First-principles data

Compound	Space group	Case	Theory	Remark	Result
SrCa2Au	P4mm	(110) surface, 5.3 Å film	PBEsol	-	density of states within about 0.2 eV of the Fermi level 1.018 states/eV per atom
Mg4AgCu	I422, No. 97	(100) face, d_slab = 16.2 Å	r2SCAN	-	density of states within about 0.2 eV of the Fermi level 0.379 states/eV per atom
CrP	I4_1md, No. 109	-	WC	-	density of states within about 0.2 eV of the Fermi level 0.967 states/eV per atom; mean Fermi velocity 2.281 10⁵ m/s
Ca2LaRh	Cmcm, No. 63	-	r²SCAN+SOC	-	density of states within about 0.2 eV of the Fermi level 0.626 states/eV per atom
Ta3Pt4	-	film, in (110) orientation,, around 7 angstroms thick, outermost tantalum swapped out for niobium	EV93	-	density of states within about 0.2 eV of the Fermi level 0.640 states/eV per atom
Ag8In2Sn	C2/m	(001) surface, 12.7 Å film	PBEsol	-	density of states within about 0.2 eV of the Fermi level 0.342 states/eV per atom
Pd4Au5	Immm, No. 71	-	r²SCAN+SOC	-	density of states within about 0.2 eV of the Fermi level 0.515 states/eV per atom
NpOSe	P4/nmm, No. 129	(100) face, d_slab = 9.5 Å	PBEsol	doubtful	density of states within about 0.2 eV of the Fermi level 1.994 states/eV per atom; spin polarisation near the Fermi level 100 %
Hf6CuTe2	-	film, in (10-10) orientation,, ~13 Å thick, indexed on the ordered crystal's axes, outermost Hf replaced by Zr	HSE06	doubtful: the cells may be in different spin or electronic states, so their differences needn't come from the stated change	density of states within about 0.2 eV of the Fermi level 0.433 states/eV per atom
HfMoSn2Se8	C2/m	sheet, 1 layer	r²SCAN+rVV10	not the ground state	density of states within about 0.2 eV of the Fermi level 0.272 states/eV per atom; spin polarisation near the Fermi level 50.73 %; largest spin moment on one atom 1.681 μB
TaIr	I41/amd	-	r2SCAN	-	density of states within about 0.2 eV of the Fermi level 0.507 states/eV per atom; mean Fermi velocity 5.012 10⁵ m/s
TiAu3Zn2	P4/mmm	(110) surface, 10.8 Å film	HSE06	-	density of states within about 0.2 eV of the Fermi level 0.340 states/eV per atom; largest spin moment on one atom 1.459 μB
SrPtGe	P2_13, No. 198	(001) face, d_slab = 13.2 Å	HSE06	-	density of states within about 0.2 eV of the Fermi level 0.279 states/eV per atom
BaFe2H6	-	film, in (10-11) orientation,, thickness: approx. 9 Å, indexing: ordered cell	r2SCAN	-	density of states within about 0.2 eV of the Fermi level 0.127 states/eV per atom; spin polarisation near the Fermi level -1.82 %; largest spin moment on one atom 2.654 μB
Heusler YCu2In	Fm-3m	(110) surface, 4.6 Å film	r²SCAN+SOC	doubtful	density of states within about 0.2 eV of the Fermi level 0.475 states/eV per atom
V11Mo	Immm, No. 71	(001) face, d_slab = 12.6 Å	LDA	-	density of states within about 0.2 eV of the Fermi level 1.585 states/eV per atom